Calculations on the (110) face of CoFeZn (space group I4mm) (10.1 Å film) with PBEsol yield an average DOS within approximately ±0.2 eV of the Fermi level of 0.732 states/eV per atom, a DOS spin polarization near EF of -36.99 % and a maximum site-projected spin moment of 2.611 μB.

With PBEsol, we obtain for the (111) surface of Hf3Si (space group Pm-3m) (4.9 Å film) an average DOS within approximately ±0.2 eV of the Fermi level of 1.531 states/eV per atom.

With PBEsol, we obtain for the (100) face of Au3Cu (space group I4/mmm) (7.9 Å film) an average DOS within approximately ±0.2 eV of the Fermi level of 0.321 states/eV per atom.

With SCAN+rVV10, we obtain for the (110) face of SbScTi2 (space group Cmcm) (7.8 Å film) an average DOS within approximately ±0.2 eV of the Fermi level of 1.142 states/eV per atom.

Calculations on the (100) face of Ni3Ta2 (space group P4/nmm) (6.3 Å film) with PBEsol yield an average DOS within approximately ±0.2 eV of the Fermi level of 1.088 states/eV per atom.

With optB88-vdW, we obtain for Pd4RuTi3 (space group P4/mmm) an average DOS within approximately ±0.2 eV of the Fermi level of 0.549 states/eV per atom.

With TASK, we obtain for a sheet of NiSe2 (space group P-3m1) (3 layers) an average DOS within approximately ±0.2 eV of the Fermi level of 0.465 states/eV per atom.

With PBEsol, we obtain for Co4Ni (space group I4/m) an average DOS within approximately ±0.2 eV of the Fermi level of 1.057 states/eV per atom, a DOS spin polarization near EF of -70.24 % and a maximum site-projected spin moment of 1.614 μB.

Calculations on the (010) face of As4Ca3Zn2 (space group C2/m) (6.2 Å film) with PBEsol yield an average DOS within approximately ±0.2 eV of the Fermi level of 0.254 states/eV per atom.

Calculations on the (110) surface of Sc3RhGa2 (space group P4/mmm) (7.0 Å film) with r2SCAN yield an average DOS within approximately ±0.2 eV of the Fermi level of 0.875 states/eV per atom.

Calculations on Ti2TaNi (space group P4/mmm) with r2SCAN+rVV10 yield an average DOS within approximately ±0.2 eV of the Fermi level of 0.823 states/eV per atom and a ⟨vF⟩ of 2.731 10⁵ m/s.

Calculations on the (110) face of AlPd5Zn4 (space group P4/mmm) (6.6 Å film) with r2SCAN yield an average DOS within approximately ±0.2 eV of the Fermi level of 0.373 states/eV per atom.